We ran r²SCAN on an O atom (bonded to 2 In and 2 Zn; 2.57 Å from the defect) at an O vacancy (charge 0; the missing O was bonded to 1 In, 2 Ga and 1 Zn; nearest metals Ga at 1.5 Å, Zn at 1.7 Å, Ga at 2.4 Å, In at 2.5 Å and In at 3.5 Å) in melt-quenched amorphous InGaZnO4 (quench rate 270 K/ps) (remark: not checked against measurements; a learned potential made the glass; with the core hole its sign may differ) and found that its initial-state ΔBE(O 1s) vs. the O mean in the defect-free film is 0.33 eV and its initial-state O 1s core-level binding energy shift relative to the same atom in the defect-free structure is 0.11 eV.